Calculated properties

Compound & Symmetry & Case & Method & Remark & Result & observed \\
\hline
TaNbN₂ (tantalum niobium nitride) & Imm2 & (100)-oriented surface, film thickness 5.9 Å & PBEsol & - & work function 4.24 eV & - \\
HfPtSi (hafnium platinum silicide) & Pnma & (010)-oriented surface, film thickness 7.8 Å & r2SCAN & - & mean distance to the nearest neighbour 2.512 Å; distance between the film's outermost nuclei 6.190 Å; shortest distance between two atoms 2.348 Å & - \\
halite (sodium chloride) & - & (110)-oriented surface, film thickness 8.0 Å & PBE & - & mean distance to the nearest neighbour 2.733 Å; distance between the film's outermost nuclei 6.090 Å; shortest distance between two atoms 2.710 Å & - \\
HfTa2C3 & Immm & (010) surface, 4.5 Å film & PBEsol & - & density of states within about 0.2 eV of the Fermi level 0.407 states/eV per atom & - \\
W-Mo-Cu-Al compound WMoCuAl₅ & P4/mmm & - & PBEsol & - & density of states within about 0.4 eV of the Fermi level 0.163 states/eV per atom & - \\
IrSi₂ (iridium silicide) & Fm3̄m & (111)-oriented surface, film thickness 16.4 Å & vdW-DF-C09 & - & work function 5.05 eV & - \\
2H-indium arsenide(101̄0) surface & - & film thickness 3.7 Å & WC & doubtful: it includes the strain energy of another functional's geometry & surface energy 0.43 J/m² & InAs (F-43m): surface energy = 0.43 J/m² (single crystal, (110) face, indentation) \\
dhcp cobalt(0001) surface & P6₃/mmc & film thickness 9.9 Å & PBE & - & density of states within about 0.2 eV of the Fermi level 0.926 states/eV per atom; spin polarisation near the Fermi level -65.91 %; largest spin moment on one atom 1.718 μB & - \\
WSe₂ (tungsten diselenide) & - & V_W× in a sheet, cell size N_atoms = 36 & HSE06 & doubtful: a hybrid seldom loses a moment, so this one has probably kept a false state from its start & computed widest gap near the Fermi level 0.719 eV; computed gap between filled and empty levels 0.473 eV; net spin moment of the cell 0.000 μB; largest spin moment on one atom 0.000 μB & - \\
SnPb2Se2Te & Immm & (100) surface, 4.3 Å film & WC & - & ionization potential 4.07 eV & - \\
nevskite (bismuth monoselenide) & - & Sb_Bi (site 1 of 3), 1/18 substitution & rev-vdW-DF2 & - & lattice constant a 4.238 Å; lattice constant c 23.00 Å; mean distance from the doped site to its 3 nearest neighbours 2.966 Å; change in volume per atom -0.248 % & - \\
HgZn₂Se₃ (mercury zinc selenide) & Imm2 & - & MS2 & - & computed band gap 0.70 eV & - \\
ε-InSe & P-6m2 & sheet, 1 layer & PET-OMAD-S+D3(BJ) (machine-learned potential) & - & cleavage energy 0.50 J/m² & - \\
Zr-Pt-Ni-Sn compound Zr₂PtNiSn₂ & R3m & - & MACE-MPA-0 (machine-learned potential) & - & bulk modulus 134 GPa & - \\
SnC₃Si₁₂ & P3m1 & - & GFN1-xTB (tight binding) & - & energy of mixing from SnSi3 and CSi3 in the P3m1 structure -27.87 meV/atom & - \\
rhombohedral perovskite BiAlO₃ & - & - & PBE & - & formation energy -2.08 eV per atom & - \\
CrGe2Se2S & Immm & - & r2SCAN & - & volume 20.2 Å³ per atom & - \\
rock-salt lithium chloride & Fm3̄m & Se_Cl, 1/27 substitution & PBEsol & - & substitution energy 3.61 eV & - \\
Mo-Ni compound MoNi₃ & Pmmn & (100)-oriented surface, film thickness 4.2 Å & PBE & - & surface energy 2.14 J/m² & - \\
orthorhombic MnP & Pnma & (001) surface, 8.8 Å film & LDA & doubtful: it includes the strain energy of another functional's geometry & surface energy 2.74 J/m² & - \\
NaBeAs (sodium beryllium arsenide) & P6₃/mmc & (112̄0)-oriented surface, film thickness 5.7 Å & PBEsol & - & electron affinity 3.27 eV & - \\
Ti (titanium) & P6/mmm & V_Ti× (14-fold site), supercell size: 36 atoms, reference: pure elements & spline MEAM (force field) & - & formation energy 2.80 eV & - \\
HfSiC₂ & Cmc2₁ & V_C× (next to 3 Hf and 1 Si), biaxial ε_∥ = +1.5%, (101̄0) plane in the ordered lattice's basis, cell size 32 atoms, μ_i at pure-element values & PBEsol & - & formation energy 1.25 eV & - \\
pyrite-type TiO2 & Pa-3 & - & PBE & - & mean electron effective mass 0.81 electron masses & TiO2 (anatase, I41/amd): electron mass = 1 m_e (approximate) \\
Co₄SiGe₃ & R3 & Ga_Si, 1/4 substitution & PW91 & doubtful: it includes the strain energy of another functional's geometry & substitution energy 0.35 eV & - \\
MgZnO₂ (magnesium zinc oxide) & P3m1 & - & PBEsol & - & formation energy -2.08 eV per atom & - \\
Fe-Cu-Pt-Ni compound FeCu₅PtNi & Amm2 & - & r2SCAN & - & formation energy -0.01 eV per atom & - \\
LiSrN & P42/mmc & - & PBE+D3 & - & computed widest gap near the Fermi level 0.308 eV; computed gap between filled and empty levels 0.308 eV & - \\
Hf-Ti-Fe compound HfTi₂Fe & P4/mmm & (110)-oriented surface, film thickness 4.2 Å & PET-OMat-S (machine-learned potential) & - & surface energy 1.49 J/m² & - \\
Zn3Cd2S4Se & Cm & - & r2SCAN & - & density 4.665 g/cm³; mean distance to the nearest neighbour 2.388 Å; lattice constant a 20.61 Å; lattice constant b 3.964 Å; lattice constant c 5.686 Å; β of the conventional cell 105.7 ° & - \\
Ge3Si13 & P1 & - & MS2 & - & computed widest gap near the Fermi level 0.989 eV; computed gap between filled and empty levels 0.989 eV & - \\
Ge & R-3m & neutral H interstitial, under +2% of biaxial strain in the (111) plane, 32-atom cell, from the pure elements & PBE & doubtful & formation energy 1.15 eV & - \\